First-principles data

We ran rev-vdW-DF2 on the reaction MoO2Cl2(g) + 10 SiH3Cl(g) → MoSi2(s) + 6 SiCl2(g) + 2 SiO(g) + 15 H2(g) (remark: this method missed its lab check, putting depositions too far uphill) and found that its E_elec(products) − E_elec(reactants) is 7.68 eV, its ΔG at 200 °C with each gas at 1 bar is -0.09 eV, its ΔG at 300 °C with each gas at 1 bar is -1.53 eV and its ΔG at 400 °C with each gas at 1 bar is -2.99 eV.

We ran rev-vdW-DF2 on the reaction Rh(acac)(CO)2(g) + 1/2 SiH4(g) → Rh(s) + 1/2 SiH3OC(CH3)(CHC(CH3)(O))(g) + 2 CHCOH(g) + 1/2 CO2(g) (acac: acetylacetonate) (remark: this method missed its lab check, putting depositions too far uphill) and found that its E_elec(products) − E_elec(reactants) is 4.83 eV, its ΔG at 200 °C with each gas at 1 bar is 3.51 eV, its ΔG at 300 °C with each gas at 1 bar is 3.25 eV and its ΔG at 400 °C with each gas at 1 bar is 2.99 eV.

We ran optB88-vdW//rev-vdW-DF2 on the reaction 49/6 NiAl(s) + Ni(acac)2(g) → 11/6 Ni5Al3(s) + 4/3 Al2O3(s) + 13/2 C(s) + 7/2 CH4(g) (acac: acetylacetonate) (remark: this method missed its lab check, putting depositions too far uphill) and found that its E_elec(products) − E_elec(reactants) is -14.87 eV, its ΔG at 200 °C with each gas at 1 bar is -15.79 eV, its ΔG at 300 °C with each gas at 1 bar is -15.92 eV and its ΔG at 400 °C with each gas at 1 bar is -16.05 eV.

We ran rev-vdW-DF2 on the reaction Co(EtCp)2(g) + Al(CH3)3(g) → CoAl(s) + 31/14 cyclo[C(CHCH3)CHCHCHCH](g) + 23/14 H2(g) + 3/2 CH4(g) (remark: this method missed its lab check, putting depositions too far uphill) and found that its E_elec(products) − E_elec(reactants) is 0.57 eV, its ΔG at 200 °C with each gas at 1 bar is -1.66 eV, its ΔG at 300 °C with each gas at 1 bar is -2.05 eV and its ΔG at 400 °C with each gas at 1 bar is -2.44 eV.

When the reaction 6 Al(C2H5)3(g) + 1/2 [ScI3]2(g) → Al3Sc(s) + 3 Al(C2H5)2I(g) + 12 C2H4(g) + 6 H2(g) is calculated with rev-vdW-DF2 (remark: this method missed its lab check, putting depositions too far uphill), the E_elec(products) − E_elec(reactants) is 10.35 eV, the ΔG at 200 °C with each gas at 1 bar is -0.22 eV, the ΔG at 300 °C with each gas at 1 bar is -2.07 eV and the ΔG at 400 °C with each gas at 1 bar is -3.91 eV.

We ran r²SCAN+rVV10//rev-vdW-DF2 on the reaction Ni(PF3)4(g) + 2 SiH3Cl(g) → NiSi(s) + 4 PF3(g) + SiCl2(g) + 3 H2(g) (remark: this method missed its lab check, putting depositions too far uphill) and found that its E_elec(products) − E_elec(reactants) is 3.16 eV, its ΔG at 200 °C with each gas at 1 bar is -0.56 eV, its ΔG at 300 °C with each gas at 1 bar is -1.25 eV and its ΔG at 400 °C with each gas at 1 bar is -1.93 eV.

We ran RPBE//rev-vdW-DF2 on the reaction Ti(CH3CH(CH3)O)4(g) + 5 Al(CH3)3(g) → TiAl(s) + 4 Al(CH3CH(CH3)O)(CH3)2(g) + 7/3 CH3CCH(g) + 35/6 H2(g) (remark: this method missed its lab check, putting depositions too far uphill) and found that its E_elec(products) − E_elec(reactants) is 6.67 eV, its ΔG at 200 °C with each gas at 1 bar is 2.39 eV, its ΔG at 300 °C with each gas at 1 bar is 1.69 eV and its ΔG at 400 °C with each gas at 1 bar is 0.98 eV.

We ran optB88-vdW//rev-vdW-DF2 on the reaction Pt(CH2CHCH2)2(g) + SiH3CH3(g) → PtSi(s) + CH3CHCH2(g) + C2H4(g) + C2H2(g) + 2 H2(g) (remark: this method missed its lab check, putting depositions too far uphill) and found that its E_elec(products) − E_elec(reactants) is 0.38 eV, its ΔG at 200 °C with each gas at 1 bar is -1.87 eV, its ΔG at 300 °C with each gas at 1 bar is -2.28 eV and its ΔG at 400 °C with each gas at 1 bar is -2.70 eV.

When the reaction TiCl4(g) + 13 AlH(CH3)2(g) → Al3Ti(s) + 6 Al(CH3)3(g) + 4 Al(CH3)2Cl(g) + 13/2 H2(g) is calculated with RPBE//rev-vdW-DF2 (remark: this method missed its lab check, putting depositions too far uphill), the E_elec(products) − E_elec(reactants) is -6.87 eV, the ΔG at 200 °C with each gas at 1 bar is -6.85 eV, the ΔG at 300 °C with each gas at 1 bar is -6.92 eV and the ΔG at 400 °C with each gas at 1 bar is -6.97 eV.

When the reaction 2 Ni(EtCp)2(g) + 4 SiHCl3(g) → Ni2Si(s) + 4 EtCpH(g) + 3 SiCl4(g) (EtCpH: 1-ethylcyclopentadiene) is calculated with RPBE//rev-vdW-DF2 (remark: this method missed its lab check, putting depositions too far uphill), the E_elec(products) − E_elec(reactants) is -3.46 eV, the ΔG at 200 °C with each gas at 1 bar is -3.74 eV, the ΔG at 300 °C with each gas at 1 bar is -3.83 eV and the ΔG at 400 °C with each gas at 1 bar is -3.92 eV.

When the reaction Rh(acac)(CO)2(g) + 1/2 [AlCl3]2(g) + 2 H2(g) → RhAl(s) + CH3CCC(CH3)O(g) + 2 CO(g) + 3 HCl(g) + H2O(g) (acac: acetylacetonate) is calculated with optB88-vdW//rev-vdW-DF2 (remark: this method missed its lab check, putting depositions too far uphill), the E_elec(products) − E_elec(reactants) is 5.03 eV, the ΔG at 200 °C with each gas at 1 bar is 2.18 eV, the ΔG at 300 °C with each gas at 1 bar is 1.61 eV and the ΔG at 400 °C with each gas at 1 bar is 1.05 eV.

When the reaction Ir(C2H4)2Cp(g) + 4 AlH(CH3)2(g) → IrAl(s) + AlCp(g) + 2 Al(CH3)3(g) + 2 C2H4(g) + H2(g) + 2 CH4(g) is calculated with r²SCAN+rVV10//rev-vdW-DF2 (remark: this method missed its lab check, putting depositions too far uphill), the E_elec(products) − E_elec(reactants) is -4.47 eV, the ΔG at 200 °C with each gas at 1 bar is -5.81 eV, the ΔG at 300 °C with each gas at 1 bar is -6.11 eV and the ΔG at 400 °C with each gas at 1 bar is -6.40 eV.

When the reaction 12/13 Al3Ta(s) + AlH3(N(CH3)3)(g) → 9/13 Al4C3(s) + AlN(s) + 12/13 TaC(s) + 6 H2(g) is calculated with rev-vdW-DF2 (remark: this method missed its lab check, putting depositions too far uphill), the E_elec(products) − E_elec(reactants) is -2.83 eV, the ΔG at 200 °C with each gas at 1 bar is -6.45 eV, the ΔG at 300 °C with each gas at 1 bar is -6.98 eV and the ΔG at 400 °C with each gas at 1 bar is -7.53 eV.

We ran RPBE//rev-vdW-DF2 on the reaction Ni(dmap)2(g) + H2(g) → Ni(s) + 2 CH3CHCHN(CH3)CH3(g) + 2 H2O(g) (dmap: 1-dimethylamino-2-propoxide) (remark: this method missed its lab check, putting depositions too far uphill) and found that its E_elec(products) − E_elec(reactants) is -1.01 eV, its ΔG at 200 °C with each gas at 1 bar is -3.15 eV, its ΔG at 300 °C with each gas at 1 bar is -3.59 eV and its ΔG at 400 °C with each gas at 1 bar is -4.02 eV.

When the reaction Mo(s) + MoO2I2(g) → MoI2(s) + MoO2(s) is calculated with optB88-vdW//rev-vdW-DF2 (remark: this method missed its lab check, putting depositions too far uphill), the E_elec(products) − E_elec(reactants) is -2.95 eV, the ΔG at 200 °C with each gas at 1 bar is -1.74 eV, the ΔG at 300 °C with each gas at 1 bar is -1.50 eV and the ΔG at 400 °C with each gas at 1 bar is -1.27 eV.

We ran rev-vdW-DF2 on the reaction TaCl5(g) + 13/2 Si2Cl6(g) → TaSi2(s) + 11 SiCl4(g) (remark: this method missed its lab check, putting depositions too far uphill) and found that its E_elec(products) − E_elec(reactants) is -1.70 eV, its ΔG at 200 °C with each gas at 1 bar is -3.48 eV, its ΔG at 300 °C with each gas at 1 bar is -3.80 eV and its ΔG at 400 °C with each gas at 1 bar is -4.10 eV.

When the reaction W((CH3)3CN)2(N(CH3)2)2(g) + 5 SiH2Cl2(g) → WSi2(s) + 2 CH3C(CH2)CH3(g) + 2 CH3NCH2(g) + 3 SiCl2(g) + 2 H2(g) + 4 HCl(g) + 2 NH3(g) is calculated with optB88-vdW//rev-vdW-DF2 (remark: this method missed its lab check, putting depositions too far uphill), the E_elec(products) − E_elec(reactants) is 9.49 eV, the ΔG at 200 °C with each gas at 1 bar is 2.81 eV, the ΔG at 300 °C with each gas at 1 bar is 1.53 eV and the ΔG at 400 °C with each gas at 1 bar is 0.24 eV.

When the reaction IrF6(g) + B2H6(g) → Ir(s) + 2 BF3(g) + 3 H2(g) is calculated with optB88-vdW//rev-vdW-DF2 (remark: this method missed its lab check, putting depositions too far uphill), the E_elec(products) − E_elec(reactants) is -12.12 eV, the ΔG at 200 °C with each gas at 1 bar is -14.19 eV, the ΔG at 300 °C with each gas at 1 bar is -14.56 eV and the ΔG at 400 °C with each gas at 1 bar is -14.93 eV.

When the reaction Co(acac)3(g) + Si2H6(g) → CoSi2(s) + 2 CH3CCH(g) + 3 CH2CO(g) + 3 CO(g) + 13/2 H2(g) (acac: acetylacetonate) is calculated with optB88-vdW//rev-vdW-DF2 (remark: this method missed its lab check, putting depositions too far uphill), the E_elec(products) − E_elec(reactants) is 11.86 eV, the ΔG at 200 °C with each gas at 1 bar is 1.48 eV, the ΔG at 300 °C with each gas at 1 bar is -0.36 eV and the ΔG at 400 °C with each gas at 1 bar is -2.19 eV.

When the reaction 1/2 [Cu(Me-amd)]2(g) + [AlCl3]2(g) + 5/2 H2(g) → CuAl2(s) + CH3CHNCH3(g) + HCN(g) + 6 HCl(g) (Me-amd: N,N'-dimethylacetamidinate) is calculated with rev-vdW-DF2 (remark: this method missed its lab check, putting depositions too far uphill), the E_elec(products) − E_elec(reactants) is 8.20 eV, the ΔG at 200 °C with each gas at 1 bar is 4.97 eV, the ΔG at 300 °C with each gas at 1 bar is 4.35 eV and the ΔG at 400 °C with each gas at 1 bar is 3.74 eV.

When the reaction Co(EtCp)2(g) + 5 H2(g) → Co(s) + 7 C2H4(g) is calculated with rev-vdW-DF2 (remark: this method missed its lab check, putting depositions too far uphill), the E_elec(products) − E_elec(reactants) is 1.95 eV, the ΔG at 200 °C with each gas at 1 bar is 0.79 eV, the ΔG at 300 °C with each gas at 1 bar is 0.45 eV and the ΔG at 400 °C with each gas at 1 bar is 0.13 eV.

When the reaction 3 Al(CH3CH(CH2)CH3)3(g) + TaCp(CO)4(g) → Al3Ta(s) + CpH(g) + 4 CH3CH(CH3)CH3(g) + 5 CH3C(CH2)CH3(g) + 4 CO(g) is calculated with rev-vdW-DF2 (remark: this method missed its lab check, putting depositions too far uphill), the E_elec(products) − E_elec(reactants) is 3.40 eV, the ΔG at 200 °C with each gas at 1 bar is -4.17 eV, the ΔG at 300 °C with each gas at 1 bar is -5.63 eV and the ΔG at 400 °C with each gas at 1 bar is -7.07 eV.

We ran optB88-vdW//rev-vdW-DF2 on the reaction 3 IrCl(CO)3(g) + 13/2 SiH4(g) → Ir3Si5(s) + 3/2 SiCl2(g) + 9 CO(g) + 13 H2(g) (remark: this method missed its lab check, putting depositions too far uphill) and found that its E_elec(products) − E_elec(reactants) is 0.37 eV, its ΔG at 200 °C with each gas at 1 bar is -8.47 eV, its ΔG at 300 °C with each gas at 1 bar is -10.12 eV and its ΔG at 400 °C with each gas at 1 bar is -11.79 eV.

When the reaction Ni(CH2CHCH2)Cp(g) + 4 SiH3Cl(g) → NiSi2(s) + CpH(g) + CH3CHCH2(g) + 2 SiCl2(g) + 5 H2(g) is calculated with rev-vdW-DF2 (remark: this method missed its lab check, putting depositions too far uphill), the E_elec(products) − E_elec(reactants) is 0.21 eV, the ΔG at 200 °C with each gas at 1 bar is -2.27 eV, the ΔG at 300 °C with each gas at 1 bar is -2.75 eV and the ΔG at 400 °C with each gas at 1 bar is -3.24 eV.

When the reaction Ru(dmbd)(CO)3(g) → Ru(s) + dmbd(g) + 3 CO(g) (dmbd: 2,3-dimethylbutadiene) is calculated with r²SCAN+rVV10//rev-vdW-DF2 (remark: this method missed its lab check, putting depositions too far uphill), the E_elec(products) − E_elec(reactants) is 3.08 eV, the ΔG at 200 °C with each gas at 1 bar is 0.77 eV, the ΔG at 300 °C with each gas at 1 bar is 0.33 eV and the ΔG at 400 °C with each gas at 1 bar is -0.11 eV.

We ran rev-vdW-DF2 on the reaction MoO2F2(g) + 6 HCOOH(g) → Mo(s) + 6 CO2(g) + 3 H2(g) + 2 H2O(g) + 2 HF(g) (remark: this method missed its lab check, putting depositions too far uphill) and found that its E_elec(products) − E_elec(reactants) is 0.52 eV, its ΔG at 200 °C with each gas at 1 bar is -3.42 eV, its ΔG at 300 °C with each gas at 1 bar is -4.11 eV and its ΔG at 400 °C with each gas at 1 bar is -4.81 eV.

When the reaction 3 Mo(CO)6(g) + 1/3 Si3H8(g) → Mo3Si(s) + 18 CO(g) + 4/3 H2(g) is calculated with r²SCAN+rVV10//rev-vdW-DF2 (remark: this method missed its lab check, putting depositions too far uphill), the E_elec(products) − E_elec(reactants) is 14.17 eV, the ΔG at 200 °C with each gas at 1 bar is 2.44 eV, the ΔG at 300 °C with each gas at 1 bar is 0.21 eV and the ΔG at 400 °C with each gas at 1 bar is -1.99 eV.

When the reaction IrH(PF3)4(g) + 2 SiH2I2(g) → IrSi(s) + SiI4(g) + 4 PF3(g) + 5/2 H2(g) is calculated with RPBE//rev-vdW-DF2 (remark: this method missed its lab check, putting depositions too far uphill), the E_elec(products) − E_elec(reactants) is 0.52 eV, the ΔG at 200 °C with each gas at 1 bar is -2.73 eV, the ΔG at 300 °C with each gas at 1 bar is -3.34 eV and the ΔG at 400 °C with each gas at 1 bar is -3.94 eV.

When the reaction NbH3Cp2(g) + 4/3 Si3H8(g) → NbSi2(s) + 2 cyclo[CH(SiH3)CHCHCHCH](g) + 23/6 H2(g) is calculated with r²SCAN+rVV10//rev-vdW-DF2 (remark: this method missed its lab check, putting depositions too far uphill), the E_elec(products) − E_elec(reactants) is -0.80 eV, the ΔG at 200 °C with each gas at 1 bar is -2.82 eV, the ΔG at 300 °C with each gas at 1 bar is -3.21 eV and the ΔG at 400 °C with each gas at 1 bar is -3.59 eV.

We ran rev-vdW-DF2 on the reaction 3/2 NiAl(s) + Ni(CH2CHCH2)Cp(g) → 1/2 Ni5Al3(s) + 11/2 C(s) + 5/2 CH4(g) (remark: this method missed its lab check, putting depositions too far uphill) and found that its E_elec(products) − E_elec(reactants) is -4.69 eV, its ΔG at 200 °C with each gas at 1 bar is -5.39 eV, its ΔG at 300 °C with each gas at 1 bar is -5.53 eV and its ΔG at 400 °C with each gas at 1 bar is -5.65 eV.

We ran optB88-vdW//rev-vdW-DF2 on the reaction 2 Ru(dmbd)(CO)3(g) + 3/2 Si2H6(g) → Ru2Si3(s) + 6 C2H2(g) + 6 CO(g) + 17/2 H2(g) (dmbd: 2,3-dimethylbutadiene) (remark: this method missed its lab check, putting depositions too far uphill) and found that its E_elec(products) − E_elec(reactants) is 17.33 eV, its ΔG at 200 °C with each gas at 1 bar is 4.38 eV, its ΔG at 300 °C with each gas at 1 bar is 2.07 eV and its ΔG at 400 °C with each gas at 1 bar is -0.24 eV.

When the reaction 3/2 [RhCl(PF3)2]2(g) + 11/2 SiH4(g) → Rh3Si4(s) + 6 PF3(g) + 3/2 SiCl2(g) + 11 H2(g) is calculated with optB88-vdW//rev-vdW-DF2 (remark: this method missed its lab check, putting depositions too far uphill), the E_elec(products) − E_elec(reactants) is -2.01 eV, the ΔG at 200 °C with each gas at 1 bar is -10.11 eV, the ΔG at 300 °C with each gas at 1 bar is -11.61 eV and the ΔG at 400 °C with each gas at 1 bar is -13.13 eV.